Within rev-vdW-DF2, the reaction 5/3 AlH3(N(CH3)3)(g) + WBr5(g) → W(s) + 5/3 AlBr3(g) + 5/3 N(CH3)3(g) + 5/2 H2(g) (remark: this method missed its lab check, putting depositions too far uphill) is found to have a ZPE-uncorrected reaction energy (electronic energies only) of -4.04 eV, a free energy of reaction, ΔG_r, at 200 °C and a partial pressure of 1 bar for each gas of -6.05 eV, a free energy of reaction, ΔG_r, at 300 °C and a partial pressure of 1 bar for each gas of -6.44 eV and a free energy of reaction, ΔG_r, at 400 °C and a partial pressure of 1 bar for each gas of -6.83 eV.
Within r²SCAN+rVV10//rev-vdW-DF2, the reaction 2 MoOCl4(g) + 2 SiH4(g) → MoSi2(s) + MoO2Cl2(g) + 3 Cl2(g) + 4 H2(g) (remark: this method missed its lab check, putting depositions too far uphill) is found to have a ZPE-uncorrected reaction energy (electronic energies only) of 4.98 eV, a free energy of reaction, ΔG_r, at 200 °C and a partial pressure of 1 bar for each gas of 2.63 eV, a free energy of reaction, ΔG_r, at 300 °C and a partial pressure of 1 bar for each gas of 2.18 eV and a free energy of reaction, ΔG_r, at 400 °C and a partial pressure of 1 bar for each gas of 1.72 eV.
the reaction Pt(CH3)2(CO)2(g) + 2 NH3(g) → Pt(s) + 2 HCN(g) + 2 CO(g) + 5 H2(g) was studied in RPBE//rev-vdW-DF2 (remark: this method missed its lab check, putting depositions too far uphill), where its ZPE-uncorrected reaction energy (electronic energies only) equals 5.70 eV, its free energy of reaction, ΔG_r, at 200 °C and a partial pressure of 1 bar for each gas equals 1.01 eV, its free energy of reaction, ΔG_r, at 300 °C and a partial pressure of 1 bar for each gas equals 0.27 eV and its free energy of reaction, ΔG_r, at 400 °C and a partial pressure of 1 bar for each gas equals -0.48 eV.
the reaction RuH2(PF3)4(g) + AlH3(N(CH3)3)(g) → RuAl(s) + N(CH3)3(g) + 4 PF3(g) + 5/2 H2(g) was studied in rev-vdW-DF2 (remark: this method missed its lab check, putting depositions too far uphill), where its ZPE-uncorrected reaction energy (electronic energies only) equals 0.89 eV, its free energy of reaction, ΔG_r, at 200 °C and a partial pressure of 1 bar for each gas equals -3.19 eV, its free energy of reaction, ΔG_r, at 300 °C and a partial pressure of 1 bar for each gas equals -3.97 eV and its free energy of reaction, ΔG_r, at 400 °C and a partial pressure of 1 bar for each gas equals -4.73 eV.